Task: estimate the r²SCAN+rVV10 result for the reaction O-Ta(NMe2)4* + H2 → O-TaH(NMe2)3* + HNMe2 (co-reactant's ligand exchange; following O-H* + Ta(NMe2)5 → O-Ta(NMe2)4* + HNMe2; the grafted Ta is bonded to one O of the surface) on α-cristobalite SiO2(101) with 4.9 single silanols per nm² (1.63 nm² cell) (remark: this method missed its lab check on barriers).
Answer: activation barrier (from the adsorbed state) 0.90 eV, transition-state energy (relative to the separated reactants) 0.84 eV, reverse barrier (from the adsorbed products) 1.07 eV and overall barrier (largest rise from any state to a later one, desorption included) 1.08 eV

Q: What does rev-vdW-DF2//r²SCAN+rVV10 give for the reaction O-Sn(OMe)3* + H2O → O-Sn(OH)(OMe)2* + MeOH (co-reactant's ligand exchange; following O-H* + Sn(OMe)4 → O-Sn(OMe)3* + MeOH; the grafted Sn is bonded to two O and one OH of the surface) on hydroxylated β-Ga2O3(010) with 5.8 terminal and 5.8 bridging OH/nm² (surface cell area 1.37 nm²) (remark: r2SCAN+rVV10 missed its lab check on barriers)?
A: The activation barrier (from the adsorbed state) is 0.99 eV, the transition-state energy (relative to the separated reactants) is 0.35 eV and the reverse barrier (from the adsorbed products) is 0.71 eV.

Task: estimate the rev-vdW-DF2//r²SCAN+rVV10 result for the etch step *Ga + *OH + HCl(g) + H2O(g) → *Ga-Cl + H2O(g) + H2O(g) (HCl turning OH into H2O, with H2O as the proton's relay) on GaAs(110) with one OH on each top Ga and one H on each top As (surface unit cell of 1.35 nm²) (remark: not checked against measurements; a higher saddle may lie on the way; a lower path may exist; the saddle covers only a later part of the step; the saddle may be that of another motion; the surface is metastable, as it has a lower form).
Answer: activation barrier (from the start of the path) 0.32 eV and transition-state energy (relative to the separated reactants) -1.15 eV

Q: What does HSE06-D3(BJ)//r²SCAN+rVV10 give for the reaction O-H* + InMe3 → O-InMe2* + CH4 (first ligand exchange) on OH-functionalized amorphous HfO2 (6.7 groups/nm²) (1.19 nm² surface cell) (remark: r2SCAN+rVV10 missed its lab check on barriers; one patch of a glass that a learned potential made)?
A: The activation barrier (from the adsorbed state) is 0.51 eV, the transition-state energy (relative to the separated reactants) is -0.74 eV and the reverse barrier (from the adsorbed products) is 1.57 eV.

Q: What does rev-vdW-DF2//r²SCAN+rVV10 give for the reaction B(C2H5)3(g) + H* → B(C2H5)2* + C2H6(g) (exchange with a surface group; the molecule's C atom bonds to the surface group's H atom, and the rest of the molecule stays on the surface) at a surface In atom on hydrogen-covered InN(0001) (3/4 ML H, 1.30 nm² supercell) (remark: not checked against measurements)?
A: The activation barrier (from the adsorbed state) is 0.82 eV, the transition-state energy (relative to the separated reactants) is 0.23 eV, the reverse barrier (from the adsorbed products) is 0.63 eV and the overall barrier (largest rise from any state to a later one, desorption included) is 0.82 eV.

Q: What does RPBE//r²SCAN+rVV10 give for the reaction S-H* + WF6 → S-WF5* + HF (first ligand exchange) on zinc-blende ZnS(110) surface at a H2S coverage of one per top Zn, with one third of the H2S present as SH + H (surface cell area 1.22 nm²) (remark: r2SCAN+rVV10 missed its lab check on barriers; the reference surface relaxed to a lower form)?
A: The activation barrier (from the adsorbed state) is 0.91 eV, the transition-state energy (relative to the separated reactants) is 1.58 eV, the reverse barrier (from the adsorbed products) is 1.09 eV and the overall barrier (largest rise from any state to a later one, desorption included) is 1.58 eV.

Task: estimate the HSE06-D3(BJ)//r²SCAN+rVV10 result for the etch step (*Ge)SiH2F → *GeF + SiH2(g) (SiH2 leaving) on H/Ge(111) at a coverage of one H on every top-layer Ge atom (1.25 nm² supercell) (remark: r2SCAN+rVV10 missed its lab check on barriers; a lower path may exist; other bonds change too; the products lie above the transition state; the saddle covers only part of the step).
Answer: activation barrier 2.85 eV and overall barrier (largest rise from any state to a later one, desorption included) 3.88 eV

Task: estimate the HSE06-D3(BJ)//r²SCAN+rVV10 result for the reaction S (adatom) + Si (top layer) → S (top layer) + Si (adatom) (an adatom's exchange into the top layer) on biaxially strained (+3.0%) clean Si(001)-(2×1) (surface cell area 2.51 nm²) (remark: not checked against measurements; a bare dimer is flat rather than buckled in some state; a lower path may exist; a structure isn't fully relaxed; on this stretched face a flat dimer may be lower).
Answer: activation barrier (largest rise from a minimum to a saddle) 2.37 eV and reverse barrier 0.92 eV

Task: estimate the r²SCAN+rVV10 result for the etch step (*Si)2(*SiH)CF + HF(g) → (*Si)2CHF + *SiHF (HF breaking the C-Si dimer bond; C in place of the reacting Si atom) on Si(100)(2×1) with two H atoms per dimer (one on each Si) (1.18 nm² supercell) (remark: this method missed its lab check on barriers).
Answer: activation barrier (from the adsorbed state) 1.73 eV

Task: estimate the rev-vdW-DF2//r²SCAN+rVV10 result for the reaction In(CH3)2* → InCH3* + CH3* (decomposition of an adsorbed fragment; the group's CH3 moves to a surface Ga atom that is three or more bonds from its site, and its In atom bonds to a surface Ga atom that is three or more bonds from its site) at two bonded surface atoms (Ga-CH3 and P-In(CH3)2) on otherwise clean GaP(110) (1.25 nm² cell) (remark: r2SCAN+rVV10 missed its lab check on barriers).
Answer: activation barrier 0.45 eV and reverse barrier 0.24 eV

Task: estimate the RPBE//r²SCAN+rVV10 result for the ligand transfer F* + AlCl(CH3)2 → Cl* + AlF(CH3)2, which hands Cl to a top Al atom (originally bonded to 5 F; already with 2 Cl in place of as many F) on surface site with coordination number 5 on α-AlF3(01-12) (surface unit cell of 1.92 nm²) (remark: r2SCAN+rVV10 missed its lab check on barriers; a higher saddle may lie on the way; a lower path may exist; other bonds change too; the barrier may be largely the molecule's release from another site).
Answer: activation barrier (from the adsorbed state) 2.58 eV, transition-state energy (relative to the separated reactants) 1.63 eV and reverse barrier (from the adsorbed products) 0.58 eV

Q: What does r²SCAN+rVV10 give for the reaction La-O + H2 → La-H + H-O of one molecule with one La-O bond in non-crystalline La2O3 (bond with min. E_TS among those tested) (remark: barely checked against measurements; a learned potential made the glass; probably about 0.2 eV too low, to judge by coupled cluster on molecules; the search is unsure in glasses with a metal; not counting bonds whose product is barely a minimum; the attacked bond doesn't fully break)?
A: The activation barrier (from the molecule's lowest state beside the bond) is 0.10 eV.

Q: What does rev-vdW-DF2//r²SCAN+rVV10 give for the etch step F2(g) → F (on a further Ge and a further Si) + F (on the site's neighbour Si), with the surface's Ge-Si parted (the first reaction of F2 near the Ge-Si dimer bond of (*Ge)(*Si)(*SiF)GeF) on (2×1) Si0.5Ge0.5(100) with one fluorine atom chemisorbed on each atom of the surface dimers (at a site with one Ge that starts bonded to F at 1.75, Si at 2.40, Si at 2.47 and Ge at 2.44 Å, 1.22 nm² cell) (remark: r2SCAN+rVV10 missed its lab check on barriers; another bond may react more easily; one random arrangement of the alloy; the saddle may be that of another motion)?
A: The activation barrier (from the adsorbed state) is 0.04 eV, the transition-state energy (relative to the separated reactants) is -0.11 eV, the reverse barrier is 6.29 eV and the overall barrier (largest rise from any state to a later one) is 0.04 eV.

Q: What does r²SCAN on r²SCAN+rVV10 geometries give for the reaction Si-O + H2O → Si-OH + H-O of one molecule with one Si-O bond in non-crystalline TiSi2O6 (bond with min. E_TS among those tested) (remark: barely checked against measurements; a learned potential made the glass; probably about 0.2 eV too low, to judge by coupled cluster on molecules; the search is unsure in glasses with a metal; the attacked bond doesn't fully break; includes the molecule's move from another atom, where it may react more easily)?
A: The activation barrier (from the molecule's lowest state beside the bond) is 0.94 eV.

Task: estimate the HSE06-D3(BJ)//r²SCAN+rVV10 result for the etch step H2O2(g) → H2O (near the surface, with no covalent bond to it) + O (on a further C and a further H), with the surface's C-H parted (the first reaction of H2O2 near the C-C dimer bond of (*C)2(*CH)CH) on 2×1 dimer-reconstructed diamond(100) surface, one H per dimer atom (surface unit cell of 1.01 nm²) (remark: r2SCAN+rVV10 missed its lab check on barriers; another bond may react more easily).
Answer: activation barrier (from the adsorbed state) 1.65 eV, transition-state energy (relative to the separated reactants) 1.49 eV, reverse barrier 4.62 eV and overall barrier (largest rise from any state to a later one) 1.65 eV

Q: What does rev-vdW-DF2//r²SCAN+rVV10 give for the reaction N-Si(SiCl3)(NH2)2* + NH3 → N-Si(NH2)3* + SiHCl3 (co-reactant's ligand exchange; following N-H* + Si2Cl6 → N-Si(SiCl3)Cl2* + HCl and then N-Si(SiCl3)Cl2* + NH3 → N-Si(SiCl3)Cl(NH2)* + HCl and then N-Si(SiCl3)Cl(NH2)* + NH3 → N-Si(SiCl3)(NH2)2* + HCl; the grafted Si is bonded to one NH of the surface; SiCl3 = trichlorosilyl) on β-Si3N4(0001) with 6.0 NH2 and 6.0 NH per nm² (1.50 nm² cell) (remark: r2SCAN+rVV10 missed its lab check on barriers)?
A: The activation barrier (from the adsorbed state) is 0.58 eV, the transition-state energy (relative to the separated reactants) is 0.17 eV, the reverse barrier (from the adsorbed products) is 0.99 eV and the overall barrier (largest rise from any state to a later one, desorption included) is 0.60 eV.

Q: What does rev-vdW-DF2//r²SCAN+rVV10 give for the reaction O-H* + Pt(acac)2 → O-Pt(acac)* + Hacac (first ligand exchange) on hydroxylated α-Al2O3(0001), with 15.3 bridging OH per nm² (1.37 nm² surface cell) (remark: r2SCAN+rVV10 missed its lab check on barriers)?
A: The activation barrier (from the adsorbed state) is 2.09 eV, the transition-state energy (relative to the separated reactants) is 0.72 eV, the reverse barrier (from an intermediate) is 0.78 eV and the overall barrier (largest rise from any state to a later one, desorption included) is 2.09 eV.

Task: estimate the rev-vdW-DF2//r²SCAN+rVV10 result for the reaction O-H* + SiH2Cl2 → O-SiH2Cl* + HCl (first ligand exchange) on hydroxylated wurtzite ZnO(10-10), with 3.0 terminal OH, 3.0 bridging OH and 3.0 H2O per nm² (1.34 nm² cell) (remark: r2SCAN+rVV10 missed its lab check on barriers; a higher saddle may lie on the way).
Answer: activation barrier (from the adsorbed state) 0.68 eV, transition-state energy (relative to the separated reactants) -0.13 eV, reverse barrier (from an intermediate) 0.94 eV and overall barrier (largest rise from any state to a later one, desorption included) 0.75 eV

Task: estimate the r²SCAN+rVV10 result for the reaction H(g) + SiH2Cl* → SiH2* + HCl(g) (abstraction by a radical) at a surface Si atom on 3C-SiC(001)-2x1, H-covered except at the site (adjacent Si-H group, surface supercell of 1.52 nm²) (remark: this method missed its lab check on barriers).
Answer: activation barrier (from the adsorbed state) 0.45 eV, transition-state energy (relative to the separated reactants) 0.36 eV, reverse barrier (from the adsorbed products) 0.44 eV and overall barrier (largest rise from any state to a later one, desorption included) 0.45 eV

Task: estimate the HSE06-D3(BJ)//r²SCAN+rVV10 result for the etch step (*N)(*O)2Si(NH2) + HF(g) → (*O)2SiF(NH2) + *NH (HF breaking the Si-N back bond, with a neighbouring group of the surface as the proton's relay) on non-crystalline Si2N2O with functional groups at areal densities of 1.7 nm⁻² (NH2), 3.4 nm⁻² (OH) and 3.4 nm⁻² (NH) (site: Si, initial bonds: O 1.63 Å, O 1.64 Å, N 1.71 Å, N 1.72 Å, bond broken: 1.72 Å, cell area: 1.18 nm²) (remark: r2SCAN+rVV10 missed its lab check on barriers; its edge-sharing tetrahedra may be unusually reactive; one patch of a glass that a learned potential made; one site of one small amorphous model; the saddle covers only part of the step; the surface is metastable, as it has a lower form).
Answer: activation barrier (from the adsorbed state) 0.72 eV, transition-state energy (relative to the separated reactants) -0.20 eV and reverse barrier (from an intermediate) 0.34 eV